formula; system; functional; remark; harmonic wavenumber [cm-1]
α-cristobalite SiO2(101) with 4.9 single silanols per nm²; band of the bend of OH bonded to Ga and Si (one mode per cell) at the reacting site before the step Ga-O-H* + HfCl4 → Ga-O-HfCl3* + HCl (earlier: GaMe3 binds at O-H and loses Me as CH4, then H2O replaces the grafted group's Me with OH, releasing CH4 (twice)), 1.6 nm² cell; rev-vdW-DF2; such values missed their lab check in r2SCAN+rVV10; 1138